First-principles data

[rev-vdW-DF2] reaction Ir(CH2CHCH2)* + O* → Ir(CH2CHCH)* + OH* on the Ir(100) surface (remark: this method missed its lab check): E_a relative to separately adsorbed reactants = 0.77 eV
[rev-vdW-DF2] elementary step NH(ads) + O(ads) → OH(ads) + N(ads) on Rh(100) (remark: this method missed its lab check): E_a relative to separately adsorbed reactants = 1.09 eV
[RPBE//rev-vdW-DF2] reaction CoCp(CO)2* + H* → Co(CO)2* + CpH* on Si-terminated CoSi2(111) precovered with 8.1 H per nm², 1.49 nm² cell (remark: the layer has a lower arrangement that the search missed; the saddle has no imaginary mode on a rigid slab; a lower path, on which other bonds change too, may exist; the barrier may be too low, as DFT didn't follow the whole path; a lower path may have been missed; DFT didn't follow the whole path): E_a relative to separately adsorbed reactants = 2.16 eV
[rev-vdW-DF2] surface reaction Hf(NH2)F4(ads) + H(ads) → Hf(NH2)F3(ads) + HF(ads) on Hf/N-terminated HfN(100) (remark: this method missed its lab check; a much lower path may exist; the path's real top is probably higher; probably too high; only an estimate, as no saddle converged; a reactant or product has no intact minimum): E_a relative to separately adsorbed reactants = 4.14 eV
[rev-vdW-DF2] cyclo[C(O)CCH2CH2CHCCH2CH2](ads) + O(ads) → cyclo[C(O)CCHCH2CHCCH2CH2](ads) + OH(ads) on Pt(111) (remark: this method missed its lab check): E_a relative to separately adsorbed reactants = 1.02 eV
[r2SCAN+rVV10//rev-vdW-DF2] reaction CuH* + H* → Cu* + H2* on Al/Cu-terminated η2-CuAl(001) (axes b < c < a) (remark: the same calculation in rev-vdW-DF2 missed its lab check; the saddle is only one stage's, and another may be higher; a lower minimum lies just before the saddle; DFT didn't follow the whole path; the top lies below the separated reactants or products): E_a relative to separately adsorbed reactants = 0.82 eV
[optB88-vdW//rev-vdW-DF2] elementary step TaI5(ads) + Al(ads) → TaI4(ads) + AlI(ads) on Al-terminated Al3Ta(110) at a precoverage of 17.2 Al nm⁻², 1.4 nm² cell (remark: the same calculation in rev-vdW-DF2 missed its lab check on clean surfaces' barriers; the surface itself rearranges; close to its periodic image, so may depend on the cell's size; the barrier may be too low, as DFT didn't follow the whole path; a lower minimum lies just before the saddle; DFT didn't follow the whole path): E_a relative to separately adsorbed reactants = 0.31 eV
[RPBE//rev-vdW-DF2] reaction H2* + Cl* → HCl* + H* on Al-terminated RuAl(100) precovered with 5.6 Cl per nm², 1.07 nm² cell (remark: the search may have missed a lower arrangement of the layer): E_a relative to separately adsorbed reactants = 1.11 eV
[r2SCAN+rVV10//rev-vdW-DF2] reaction Zr(MeCp)2* + H* → Zr(MeCp)* + MeCpH* on Si-terminated ZrSi2(021) (axes c < a < b), MeCpH: 1-methylcyclopentadiene (remark: the same calculation in rev-vdW-DF2 missed its lab check; the saddle is only one stage's, and another may be higher; DFT didn't follow the whole path): E_a relative to separately adsorbed reactants = 2.30 eV
[r2SCAN+rVV10//rev-vdW-DF2] AlI3* + NiCl2* → AlClI3* + NiCl* step on the (10-11) surface of Ni2Al3 with Al termination (remark: the same calculation in rev-vdW-DF2 missed its lab check; further bonds break past the saddle): E_a relative to separately adsorbed reactants = 1.30 eV
[optB88-vdW//rev-vdW-DF2] reaction SiCH3* + H* → CH4* + Si* on Sc/Si-terminated ScSi(010) (axes c < a < b) (remark: the same calculation in rev-vdW-DF2 missed its lab check; only an estimate, as no saddle converged): E_a relative to separately adsorbed reactants = 1.13 eV
[RPBE//rev-vdW-DF2] reaction ZrCp2Cl2* + H* → ZrCpCl2* + CpH* on Al-terminated D023-ZrAl3(110) (remark: a lower path, on which other bonds change too, may exist; only an estimate, as no saddle converged): E_a relative to separately adsorbed reactants = 2.12 eV
[optB88-vdW//rev-vdW-DF2] reaction HfBr4* + Si* → HfBr3* + SiBr* on Si-terminated HfSi(210) (axes b < c < a) (remark: the same calculation in rev-vdW-DF2 missed its lab check): E_a relative to separately adsorbed reactants = 1.33 eV
[RPBE//rev-vdW-DF2] reaction Mo(CH2CHCH2)Cp(CO)2* + H* → MoCp(CO)2* + CH3CHCH2* on Mo(111) (remark: the saddle is only one stage's, and another may be higher; the barrier may be far too high, as the path may not begin at the reactant's lowest pose; DFT didn't follow the whole path): E_a relative to separately adsorbed reactants = 1.00 eV
[RPBE//rev-vdW-DF2] the reaction ScI3* + Al* → ScI2* + AlI* on Al/Sc-terminated Al3Sc(111) precovered with 16.4 Al per nm², 1.16 nm² cell (remark: the surface itself rearranges; the layer rearranges into a lower form than its reference; an adsorbed state may be short-lived; a lower minimum lies just before the saddle): E_a relative to separately adsorbed reactants = 0.63 eV
[rev-vdW-DF2] reaction Ti(N(CH3)2)2Cl2* + SiCl3* → Ti(N(CH3)2)2Cl* + SiCl4* on Si-terminated C49-TiSi2(021) (axes a < c < b) (remark: this method missed its lab check; further bonds break past the saddle): E_a relative to separately adsorbed reactants = 1.23 eV
[rev-vdW-DF2] Al(CH3)3* + Ti(CH3)Cl3* → Al(CH3)3Cl* + Ti(CH3)Cl2* step on the (110) surface of Al3Ti with Al termination (remark: this method missed its lab check; the program warned about an electronic state; only an estimate, as no saddle converged; further bonds break past the saddle): E_a relative to separately adsorbed reactants = 1.42 eV
[rev-vdW-DF2] H* + MoH2* → H2* + MoH* on Si-terminated Mo5Si3(110) (remark: this method missed its lab check; a much lower path may exist): E_a relative to separately adsorbed reactants = 2.02 eV
[rev-vdW-DF2] reaction SiCH3* + H* → CH4* + Si* on Si/Ti-terminated Ti5Si3(0001) (remark: this method missed its lab check; the program warned about an electronic state; a stray imaginary mode, so a lower structure may lie near; a lower path, on which other bonds change too, may exist; a much lower path may exist): E_a relative to separately adsorbed reactants = 3.90 eV
[optB88-vdW//rev-vdW-DF2] reaction Ru(cod)(CO)3* + O* → Ru(cyclo[CCH2CH2CHCHCH2CH2CH])(CO)3* + OH* on Ru(0001) precovered with 7.5 O per nm², 1.59 nm² cell, cod: 1,5-cyclooctadiene (remark: the same calculation in rev-vdW-DF2 missed its lab check on clean surfaces' barriers; a ligand is bound by another atom than usual): E_a relative to separately adsorbed reactants = 1.80 eV
[rev-vdW-DF2] hydrogen-transfer step CH3OH* + Me-amd* → CH3O* + HMe-amd* over Co(0001), HMe-amd: N,N'-dimethylacetamidine, Me-amd: N,N'-dimethylacetamidinate (remark: this method missed its lab check): E_a relative to separately adsorbed reactants = 0.16 eV
[r2SCAN+rVV10//rev-vdW-DF2] Si2H6* + Cl* → SiH3SiH2* + HCl* on NbSi2(10-12) (Si termination, precovered with 9.1 Cl per nm²), 1.53 nm² cell (remark: the same calculation in rev-vdW-DF2 missed its lab check on clean surfaces' barriers; the surface itself rearranges; the layer rearranges into a lower form than its reference; an adsorbed state may be short-lived; it may split as it lands; the layer rearranges into a higher form than its reference, and a lower one may exist; the layer has a lower arrangement that the search missed; the barrier may be too high, as the path starts above the reactants' lowest state; the search may have missed a lower arrangement of the layer; may include a further rebuilding of the surface): E_a relative to separately adsorbed reactants = 2.47 eV
[r2SCAN+rVV10//rev-vdW-DF2] reaction Ni(CH2CHCH2)(Cp)* + H* → Ni(Cp)* + CH3CHCH2* on Ni(111) (remark: the same calculation in rev-vdW-DF2 missed its lab check; the program warned about an electronic state; the path may rise further; only an estimate, as no saddle converged): E_a relative to separately adsorbed reactants = 0.97 eV
[r2SCAN+rVV10//rev-vdW-DF2] reaction Ti(CH3)2Cp2* + H* → Ti(CH3)Cp2* + CH4* on Si-terminated TiSi(210) (axes b < c < a) (remark: the same calculation in rev-vdW-DF2 missed its lab check): E_a relative to separately adsorbed reactants = 1.03 eV